- Hf3Zr2Sn2 [C2/m]: r2SCAN field gradient Vzz (Zr) -4.30 ×10²¹ V/m², field gradient's asymmetry (Zr) 0.23, quadrupole coupling size (Zr) 18.3 MHz, highest NQR line (Zr) 5.43 MHz, field gradient Vzz (Sn) -4.09 ×10²¹ V/m², field gradient's asymmetry (Sn) 0.68
- Pb₃TeO₄I₂ [Amm2]: r2SCAN field gradient Vzz (Te) -40.8 ×10²¹ V/m², field gradient's asymmetry (Te) 0.01, field gradient Vzz (O) 8.65 ×10²¹ V/m², field gradient's asymmetry (O) 0.17, quadrupole coupling size (O) 5.36 MHz, highest NQR line (O) 1.60 MHz